Formula & Space group & Method & Formation energy [eV per atom] \\
\hline
orthorhombic AgIn3Te5 & C222 & r2SCAN & -0.42 \\
orthorhombic KAlSeS & Pna21 & PBE & -1.18 \\